DFT results

Compound & Case & Method & Remark & Ru 3d5/2 XPS peak position on a Fermi-referenced binding-energy scale calibrated with one measured line [eV] & Ru 3d5/2 core-level shift with respect to the substrate line [eV] \\
\hline
clean (0001) surface of ruthenium & surface Ru atom (bonded to 9 Ru, and to C of the adsorbate; 0.1 Å above the adsorbate-free surface's top heavy atom) beside intact adsorbed hexafluoroacetylacetone (enol), adsorbate coverage of 0.99 per nm² & PBEsol ΔSCF on r2SCAN+rVV10 geometries & its lab check passed, but had no case like this & 279.65 & -0.35 \\